[LDA] ordered CoNiGe₀.₅Si₁.₅ [Pm]: N(E) within ~0.4 eV of EF = 0.345 states/eV per atom
[r2SCAN] eta2-AlCu, neutral vacant Cu site (VCu) (site 2 of 3), calculated in a cell of 30 atoms (remark: doubtful): N(E) within ~0.4 eV of EF = 0.191 states/eV per atom